Calculated properties

| Crystal | Space group | System | Theory | Remark | Result |
|---|---|---|---|---|---|
| PdAu3In2 | C2/m | - | GGA-PBEsol | - | density of states within about 0.4 eV of the Fermi level 0.314 states/eV per atom |
| Sc$_{4}$As$_{3}$S | Cmmm | - | r2SCAN meta-GGA | - | density of states within about 0.4 eV of the Fermi level 0.252 states/eV per atom |
| HgSbTeI | Cm | (010) surface, 10.6 Å film | PET-OMat-S (machine-learned potential) | - | surface energy 0.25 J/m² |
| CaY5Ru4 | P4/mmm | - | MACE-MPA-0 (machine-learned potential) | - | elastic constant C44 26.19 GPa; Poisson's ratio (Hill average) 0.273; longitudinal speed of sound in a polycrystal 4.271 km/s; transverse speed of sound in a polycrystal 2.386 km/s; elastic Debye temperature 276.4 K |
| Co$_{5}$Rh$_{2}$ | R$\bar{3}$m | iridium-on-cobalt substitution ($\mathrm{Ir_{Co}}$) (site 1 of 3), 5% Ir | GGA-PBEsol | - | lattice constant a 2.563 Å; lattice constant c 43.11 Å; mean distance from the doped site to its 12 nearest neighbours 2.565 Å; change in volume per atom 0.871 % |
| SnGeS$_{2}$Se$_{2}$ | P2$_{1}$/m | nanosheet, 4 layers | r²SCAN+rVV10 | doubtful | mean electron effective mass 0.32 electron masses |
| FeMnCo2Ni8 | P-31m | - | GGA-PBEsol | - | longitudinal speed of sound in a polycrystal 6.196 km/s; transverse speed of sound in a polycrystal 3.344 km/s; elastic Debye temperature 506.3 K |
| ZrScSe | P4/nmm | - | PET-OMat-S (machine-learned potential) | - | elastic constant C44 40.84 GPa; Poisson's ratio (Hill average) 0.298; longitudinal speed of sound in a polycrystal 4.757 km/s; transverse speed of sound in a polycrystal 2.552 km/s; elastic Debye temperature 303.1 K |
| phi-Al$_{10}$Mn$_{3}$ | - | - | r2SCAN meta-GGA | - | formation energy -0.22 eV per atom |
| V$_{3}$Nb$_{5}$C$_{3}$N$_{5}$ | P3m1 | hafnium-on-niobium substitution ($\mathrm{Hf_{Nb}}$) (site 1 of 5), 20% Hf | DFT-LDA | - | density of states within about 0.4 eV of the Fermi level 0.582 states/eV per atom |
| CaAu5Al | I-4m2 | - | r2SCAN meta-GGA | - | volume 18.9 Å³ per atom |
| Ga$_{2}$Ni$_{4}$La$_{2}$Ca | C2/m | copper-on-nickel substitution ($\mathrm{Cu_{Ni}}$) (4-fold site), 1 in 12 | HSE06 hybrid DFT | - | density of states within about 0.4 eV of the Fermi level 0.460 states/eV per atom |
| Cs2ZnSi | Cmcm | neutral Cs vacancy, 32-atom cell, from the pure elements | r²SCAN+D4 | - | formation energy 0.92 eV |
| MgFeCo3O8 | R-3m | - | r2SCAN meta-GGA | - | density of states within about 0.4 eV of the Fermi level 0.429 states/eV per atom; spin polarisation near the Fermi level -23.14 %; largest spin moment on one atom 3.845 μB |
| ZnMg$_{5}$ | P4/mmm | - | r2SCAN meta-GGA | - | density of states within about 0.4 eV of the Fermi level 0.375 states/eV per atom |
| FeTl$_{2}$LiF$_{6}$ | Fm$\bar{3}$m | neutral fluorine vacancy ($\mathrm{V_{F}}$), 40-atom cell | r2SCAN meta-GGA | - | net spin moment of the cell 19 μB |
| AgCsS$_{3}$ | C2/c | (110)-oriented surface, 10.3 Å film | GGA-PBEsol | doubtful: a label or description may not fit the structure that was computed | calculated smallest direct gap 1.568 eV |
| AgSrBaSb | F$\bar{4}$3m | - | r2SCAN meta-GGA | - | lattice constant a 8.140 Å |
| AlCo$_{5}$ | P$\bar{6}$2m | - | GGA-PBEsol | - | density of states within about 0.2 eV of the Fermi level 1.250 states/eV per atom; spin polarisation near the Fermi level -62.60 %; shear modulus (Hill average) 85.03 GPa; Young's modulus (Hill average) 225.1 GPa; elastic constant C11 336.1 GPa; elastic constant C12 187.8 GPa |
| MgSc2SnO6 | - | (10-10) film, about 9 Å thick (on the ordered crystal's own axes) | r2SCAN meta-GGA | - | electron affinity 3.81 eV |
| LiNbO3-type ZnSnO3 | R3c | - | GGA-PBEsol | - | hole mass (harmonic mean over directions) 2.191 m_e; shear modulus (Hill average) 77.97 GPa; Young's modulus (Hill average) 205.2 GPa; elastic constant C11 317.1 GPa; elastic constant C12 151.9 GPa; elastic constant C13 124.4 GPa |
| SrMgAl4 | P6/mmm | - | vdW-DF2 | - | density of states within about 0.4 eV of the Fermi level 0.492 states/eV per atom |
| GaZn$_{2}$CuSr | Imm2 | (010)-oriented surface, 8.5 Å film | GGA-PBEsol | - | density of states within about 0.2 eV of the Fermi level 0.669 states/eV per atom |
| La$_{2}$CaTe$_{3}$ | P$\bar{3}$m1 | (10$\bar{1}$0)-oriented surface, 11.7 Å film | v2-sregTM | - | work function 3.31 eV |
| chalcopyrite cadmium germanium phosphide | I$\bar{4}$2d | selenium-on-germanium substitution ($\mathrm{Se_{Ge}}$), 1 in 8 | HSE06 hybrid DFT | - | substitution energy 2.86 eV |
| silver pyrosulfate (Ag$_{2}$S$_{2}$O$_{7}$) | P$\bar{1}$ | selenium-on-oxygen substitution ($\mathrm{Se_{O}}$) (site 4 of 7), 3.57% Se | DSH | - | calculated widest gap near the Fermi level 5.204 eV; calculated gap between filled and empty levels 5.204 eV |
| ZnAg$_{2}$Ca$_{3}$ | P4/mmm | (110)-oriented surface, 10.2 Å film | GGA-PBEsol | - | surface energy 0.69 J/m² |
| TiTaC2 | P4mm | V substituting for Ta (site 3 of 3), 1 in 12 | HSE06 hybrid DFT | - | density of states within about 0.4 eV of the Fermi level 0.234 states/eV per atom |
| B20 CoSi | P213 | - | PBEsol+DMFT | - | largest lasting moment of a d shell in the paramagnet 0.054 μB; largest instantaneous moment of a d shell 1.272 μB |
| Zr3Cr8Al | P3m1 | Hf substituting for Zr (next to 12 Cr and 4 Zr), 1 in 9 | r2SCAN meta-GGA | - | substitution energy -0.23 eV |
| D019 Ir$_{3}$Mo | - | (0001)-oriented surface, 8.7 Å film | PET-OMAD-S (machine-learned potential) | - | surface energy 2.72 J/m² |
| AlCr | P4/nmm | (110)-oriented surface, 12.6 Å film | PET-OMat-S (machine-learned potential) | - | surface energy 1.89 J/m² |